DFT results

r²SCAN gives Nb2CrCo3 (space group R-3m) an electron occupation of the 4d subshell per niobium atom of 4.3, a normalized first moment of the occupied Nb 4d projected density of states about E_F of -2.42 eV, an electron occupation of the 3d subshell per chromium atom of 5.2, a normalized first moment of the occupied Cr 3d projected density of states about E_F of -2.13 eV, an electron occupation of the 3d subshell per cobalt atom of 7.7 and a normalized first moment of the occupied Co 3d projected density of states about E_F of -2.56 eV.
r2SCAN+U predicts that RbMnCr2O8 (space group P-1) has an electron occupation of the 2p subshell per oxygen atom of 4.7 and an oxygen 2p band centre (filled states only, valence band top at zero) of -2.95 eV.
r2SCAN+rVV10 predicts that C3H9Cl3GaOP (space group Cc) has an electron occupation of the 4s subshell per gallium atom of 0.8, a gallium 4s band centre (filled states only, valence band top at zero) of -7.42 eV, an electron occupation of the 4p subshell per gallium atom of 0.9, a gallium 4p band centre (filled states only, valence band top at zero) of -2.40 eV, an electron occupation of the 1s subshell per hydrogen atom of 0.7 and a hydrogen 1s band centre (filled states only, valence band top at zero) of -4.72 eV.
r2SCAN+rVV10 gives Sn(BF4)2 (space group C2/m) an electron occupation of the 2p subshell per fluorine atom of 5.5 and a fluorine 2p band centre (filled states only, valence band top at zero) of -3.41 eV.
r²SCAN predicts that CoGa3 (space group Pnma) has an electron occupation of the 3d subshell per cobalt atom of 8.0, a normalized first moment of the occupied Co 3d projected density of states about E_F of -1.89 eV, an electron occupation of the 4s subshell per gallium atom of 1.1, a normalized first moment of the occupied Ga 4s projected density of states about E_F of -6.56 eV, an electron occupation of the 4p subshell per gallium atom of 2.1 and a normalized first moment of the occupied Ga 4p projected density of states about E_F of -4.37 eV.
r²SCAN predicts that MnFeCoAl (space group F-43m) has an electron occupation of the 3p subshell per aluminum atom of 2.7 and a normalized first moment of the occupied Al 3p projected density of states about E_F of -3.74 eV.
r2SCAN+rVV10 predicts that C10H7ClN4 (space group P-1) has an electron occupation of the 2p subshell per carbon atom of 2.7, a carbon 2p band centre (filled states only, valence band top at zero) of -4.83 eV, an electron occupation of the 1s subshell per hydrogen atom of 0.7, a hydrogen 1s band centre (filled states only, valence band top at zero) of -5.30 eV, an electron occupation of the 2p subshell per nitrogen atom of 3.0 and a nitrogen 2p band centre (filled states only, valence band top at zero) of -5.02 eV.
r²SCAN predicts that BaAuIn (space group P-6m2) has an electron occupation of the 5p subshell per barium atom of 6.0, a normalized first moment of the occupied Ba 5p projected density of states about E_F of -13.84 eV, an electron occupation of the 5d subshell per gold atom of 9.7, a normalized first moment of the occupied Au 5d projected density of states about E_F of -4.46 eV, an electron occupation of the 5s subshell per indium atom of 1.6 and a normalized first moment of the occupied In 5s projected density of states about E_F of -5.31 eV.
r²SCAN predicts that Ba2Au5Sn3 (space group Ibam) has an electron occupation of the 5p subshell per tin atom of 3.2 and a normalized first moment of the occupied Sn 5p projected density of states about E_F of -2.89 eV.
r2SCAN+rVV10 gives C9H3Cl3N4O5 (space group P2_1) an electron occupation of the 2p subshell per nitrogen atom of 2.6, a nitrogen 2p band centre (filled states only, valence band top at zero) of -4.71 eV, an electron occupation of the 3p subshell per chlorine atom of 5.0 and a chlorine 3p band centre (filled states only, valence band top at zero) of -1.96 eV.
r²SCAN gives Zr3Ge2 (space group P4/mbm) an electron occupation of the 4d subshell per zirconium atom of 3.1, a normalized first moment of the occupied Zr 4d projected density of states about E_F of -1.69 eV, an electron occupation of the 4s subshell per germanium atom of 1.3, a normalized first moment of the occupied Ge 4s projected density of states about E_F of -8.96 eV, an electron occupation of the 4p subshell per germanium atom of 3.0 and a normalized first moment of the occupied Ge 4p projected density of states about E_F of -2.91 eV.
r²SCAN gives BiInO3 (space group Pcca) an electron occupation of the 6s subshell per bismuth atom of 1.7, a bismuth 6s band centre (filled states only, valence band top at zero) of -8.33 eV, an electron occupation of the 6p subshell per bismuth atom of 1.4, a bismuth 6p band centre (filled states only, valence band top at zero) of -3.58 eV, an electron occupation of the 5s subshell per indium atom of 0.6 and an indium 5s band centre (filled states only, valence band top at zero) of -4.92 eV.